Computed values

Task: estimate the DFT-PBEsol result for diffusion of the pair of substitutional Ge and a vacancy on Al sites along the Σ3 (112)[1-10] symmetric tilt grain boundary in CsCl-type IrAl (remark: not checked against measurements).
Answer: migration barrier (along [1-10]) 2.36 eV, migration barrier (along [11-1]) 2.97 eV, migration barrier in the easiest direction minus the bulk's -0.18 eV and migration barrier in the easiest direction minus the bulk's, plus the segregation energy -0.41 eV

Q: What does DFT-HSE06 give for O interstitial near the o-Hf0.5Zr0.5O2(100)/a-SiO2 interface (depth 1.2 Å in amorphous SiO2 measured from interface 1, bonds to 1 O and 1 Si in the +2 charge state and to 1 Hf and 1 Si in the -2 state) (remark: one site in one model; includes a wider rearrangement of the stack; the defect moves or rebonds away from this site; its depth differs with its charge; this method missed its lab check; includes rebonding)?
A: The mass-weighted displacement ΔQ between the charge states (+2/+1) is 24.8 amu^½ Å.